NaFe16Ge7O32 [R3m] by r2SCAN+U → density 5.29 g/cm³, energy above competing phases 33 meV/atom
CsZr4Si4Te4 [Cmmm, no. 65] by r2SCAN+rVV10 → bulk modulus 44 GPa